DFT results

We ran r2SCAN+rVV10 on Ba3Cu2Cd2Sb4 (P-3m1) and found that its electrons per atom (filled shells, Sb 5s) is 1.8, its band centre from the valence band top (filled shells, Sb 5s) is -9.40 eV, its electrons per atom (filled shells, Sb 5p) is 4.7 and its band centre from the valence band top (filled shells, Sb 5p) is -2.47 eV.
When tetragonal La₂IrAl₈ (P4/mmm) is calculated with DFT (r2SCAN), the electrons per atom (filled shells, Al 3p) is 1.9 and the band centre from the Fermi level (filled shells, Al 3p) is -3.12 eV.